DFT results

Task: estimate the MS0 result for tetragonal CuAl8 (I4/mmm, no. 139).
Answer: average DOS within approximately ±0.2 eV of the Fermi level 0.318 states/eV per atom

Task: estimate the r²SCAN result for cubic Sn3P4 (P-43m, no. 215).
Answer: shear modulus (VRH average) 32.04 GPa, E_Hill 78.68 GPa, elastic tensor component C11 76.73 GPa, elastic tensor component C12 33.94 GPa and elastic tensor component C44 42.00 GPa